Computed values

transition-state theory on optB88-vdW//r2SCAN+rVV10 gives the reaction [C4H9S]* + MoO2Cl2 → Cl* + [C4H9S]MoO2Cl* at a full inhibitor layer of butanethiol (bound by BuSH + OH* → C4H9S* + H2O; 3.8 per nm²), less one molecule per cell, on hydroxylated monoclinic HfO2(-111), with 2.3 terminal OH and 2.3 bridging OH per nm² (1.31 nm² cell, gas at 10 Pa) (remark: not checked against measurements; from a constrained structure, not a true saddle; with estimated vibrations) an Ea(from adsorbed state, 400 °C) in the Arrhenius rate law of 0.90 eV, a decadic logarithm of the rate coefficient in s⁻¹ for reaction out of the adsorbed state at 400 °C of 6.5 and a log10(r_fwd / s⁻¹) per site at 400 °C, reverse reaction neglected of 4.2.
optB88-vdW//r2SCAN+rVV10 predicts that the reaction O-H* + ZrCp(NMe2)3 → O-Zr(C5H5)(NMe2)2* + HNMe2 (ZrCp(NMe2)3 = (cyclopentadienyl)tris(dimethylamido)zirconium) at a full inhibitor layer of (dimethylamino)trimethylsilane (bound by SiMe3(NMe2) + H* → SiC3H9* + C2H7N; 2.8 per nm²), less one molecule per cell, on a-SiO₂ with an OH site density of 4.1 sites/nm² (1.45 nm² periodic slab model) (remark: not checked against measurements; an unconfirmed saddle; one patch of a glass that a learned potential made; the slab has a lower form) has a ΔE‡ relative to the separated reactants of -0.85 eV and an activation energy from the adsorbed state of 0.19 eV.
transition-state theory on r2SCAN+rVV10 gives the reaction [CH3O3S]* + MoCl5 → Cl* + [CH3O3S]MoCl4* at a full inhibitor layer of methanesulfonic acid (bound by MeSO3H → CH3SO3* + ½ H2; 5.6 per nm²) on clean (100) surface of TiN (supercell area 1.78 nm², p_gas = 10 Pa) (remark: not checked against measurements; from a constrained structure, not a true saddle; with estimated vibrations) a log10 of the probability of reaction per gas-surface collision at 400 °C of -32.2.
transition-state theory on r2SCAN+rVV10 gives the reaction HfCl4 → HfCl3* + Cl* at a full inhibitor layer of butanethiol (bound by BuSH → C4H9S* + ½ H2; 5.3 per nm²) on W(110)-(2×1)-O (0.5 ML, threefold hollow sites) (supercell area 1.70 nm², p_gas = 10 Pa) (remark: not checked against measurements; from a constrained structure, not a true saddle; with estimated vibrations) a log10 A (s⁻¹), reaction from the adsorbed state, 250 °C of 12.4 and a decadic logarithm of the rate coefficient in s⁻¹ for reaction out of the adsorbed state at 250 °C of -32.8.